DFT results

Calculations on the asymmetric 78.6° tilt grain boundary about [110], (0 0 1)/(-7 7 2) in bcc Mo with DFT (PBEsol) (remark: not checked against measurements) yield a GB energy of 1.82 J m⁻². Calculations on the Σ59 (7-13)[11-2] symmetric tilt grain boundary in rock-salt HfN with r2SCAN meta-GGA (remark: not checked against measurements) yield a GB energy of 1.984 J m⁻² and an areal excess volume of 0.75 Å. Calculations on the asymmetric 48.6° grain boundary (2 -5 0)/(-14 -1 8) (Σ87) in CsCl-type RuAl with DFT (PBEsol) (remark: not checked against measurements) yield a GB energy of 1.87 J m⁻². With DFT (PBEsol), we obtain for the Σ7 (321)[-111] symmetric tilt grain boundary in rock-salt MgO (remark: not checked against measurements) a GB energy of 2.400 J m⁻². With r2SCAN meta-GGA, we obtain for the Σ81 (778)[1-10] symmetric tilt grain boundary in bcc Ta (remark: this method missed its lab check; a lower structure may exist; may depend on the cell's size) a GB energy of 1.344 J m⁻² and a volume expansion per unit grain boundary area of 0.20 Å. With DFT (PBEsol), we obtain for the asymmetric 50.1° grain boundary (2 -3 0)/(-2 8 -7) (Σ39) in CsCl-type NiAl (remark: not checked against measurements) a GB energy of 1.25 J m⁻². With HSE06 hybrid DFT, we obtain for the Σ5 (210)[001] symmetric tilt grain boundary in diamond-cubic C (remark: not checked against measurements) a GB energy of 2.916 J m⁻². With DFT (PBEsol), we obtain for the (212) twin interface in C11b-type WSi2 (remark: not checked against measurements) a GB energy of 2.041 J m⁻². With r2SCAN meta-GGA, we obtain for the Σ3 (112)[1-10] symmetric tilt grain boundary in fcc Rh (remark: this method missed its lab check) a GB energy of 0.969 J m⁻² and an areal excess volume of 0.21 Å. With DFT (PBEsol), we obtain for the Σ27 (552)[1-10] symmetric tilt grain boundary in bcc Fe (remark: the same calculation in r2SCAN missed its lab check) a GB energy of 1.989 J m⁻². With r2SCAN meta-GGA, we obtain for the Σ51 (772)[1-10] symmetric tilt grain boundary in bcc Nb (remark: this method missed its lab check) a GB energy of 1.056 J m⁻² and an areal excess volume of 0.10 Å. Calculations on the Σ5 (310)[001] symmetric tilt grain boundary in fcc Cu with r2SCAN meta-GGA (remark: this method missed its lab check) yield a GB energy of 0.972 J m⁻² and an areal excess volume of 0.33 Å. With r2SCAN meta-GGA, we obtain for the Σ7 (321)[-111] symmetric tilt grain boundary in bcc W (remark: this method missed its lab check) a GB energy of 2.531 J m⁻² and an areal excess volume of 0.29 Å. With RPBE, we obtain for the (11-24) boundary between twin-related grains of WC in the WC crystal structure (remark: not checked against measurements; a lower structure may exist) a GB energy of 3.445 J m⁻². With r2SCAN meta-GGA, we obtain for the (013) twin boundary in monoclinic HfO2 (remark: not checked against measurements; a lower structure may exist; may depend on the cell's size) a GB energy of 1.324 J m⁻² and a volume expansion per unit grain boundary area of 0.28 Å. With DFT (PBEsol), we obtain for the (31-42) twin boundary in osmium with the hexagonal close-packed structure (remark: the same calculation in r2SCAN missed its lab check) a GB energy of 2.713 J m⁻². Calculations on the Σ37 (610)[001] symmetric tilt grain boundary in diamond-cubic Ge with HSE06 hybrid DFT (remark: not checked against measurements; may depend on the cell's size) yield a GB energy of 0.610 J m⁻². With RPBE, we obtain for the asymmetric 48.6° grain boundary (2 -5 0)/(-14 -1 8) (Σ87) in L12 Al3Sc (remark: not checked against measurements) a GB energy of 1.02 J m⁻². With r2SCAN meta-GGA, we obtain for the Σ5 (210)[001] symmetric tilt grain boundary in rock-salt ZrN (remark: not checked against measurements) a GB energy of 1.931 J m⁻² and an areal excess volume of 1.07 Å. Calculations on the 80° (1 0 1)/(1 -1 0) asymmetric grain boundary in MnP-type NiSi with r2SCAN meta-GGA (remark: not checked against measurements) yield a GB energy of 1.11 J m⁻². Calculations on the fcc Ag Σ9 (114)[1-10] symmetric tilt GB with DFT (PBEsol) (remark: the same calculation in r2SCAN missed its lab check; a lower structure may exist; may depend on the cell's size) yield a GB energy of 0.430 J m⁻². With r2SCAN meta-GGA, we obtain for the Σ3 (441)/(225)[1-10] asymmetric tilt grain boundary in rock-salt TiN (remark: not checked against measurements) a GB energy of 1.471 J m⁻² and an areal excess volume of 0.36 Å. Calculations on the Σ59 (553)[1-10] symmetric tilt grain boundary in CsCl-type RhAl with r2SCAN meta-GGA (remark: not checked against measurements) yield a GB energy of 1.611 J m⁻² and an areal excess volume of 0.46 Å. With r2SCAN meta-GGA, we obtain for the asymmetric 48.9° grain boundary (1 -4 0)/(-10 -2 7) (Σ51) in CsCl-type ScAl (remark: not checked against measurements; a lower structure may exist; may depend on the cell's size) a GB energy of 0.73 J m⁻². Calculations on hcp Re (10-15)[1-210] symmetric tilt grain boundary with DFT (PBEsol) (remark: the same calculation in r2SCAN missed its lab check; may depend on the cell's size) yield a GB energy of 1.764 J m⁻². With r2SCAN meta-GGA, we obtain for the (114)[1-10] symmetric tilt GB in C11b-structured MoSi2 (remark: not checked against measurements) a GB energy of 1.928 J m⁻² and a volume expansion per unit grain boundary area of 0.18 Å. With RPBE, we obtain for hcp Ru asymmetric GB, 48°, (-1 1 0 2)/(-1 1 0 0) (remark: not checked against measurements) a GB energy of 1.38 J m⁻². With RPBE, we obtain for the (21-32) twin boundary of MoP in its WC-type structure (remark: not checked against measurements) a GB energy of 1.773 J m⁻². With HSE06 hybrid DFT, we obtain for the (212) twin boundary in rutile SnO2 (remark: not checked against measurements) a GB energy of 1.434 J m⁻². Calculations on the asymmetric 35° grain boundary (4 -7 7)/(-8 -3 3) in D022 Al3Ti with r2SCAN meta-GGA (remark: not checked against measurements) yield a GB energy of 1.51 J m⁻². Calculations on the Σ13 (320)[001] symmetric tilt grain boundary in diamond-cubic Si with DFT (PBEsol) (remark: not checked against measurements) yield a GB energy of 0.550 J m⁻². Calculations on the Σ7 (0001) twist grain boundary in hcp Zr with DFT (PBEsol) (remark: the same calculation in r2SCAN missed its lab check) yield a GB energy of 0.289 J m⁻².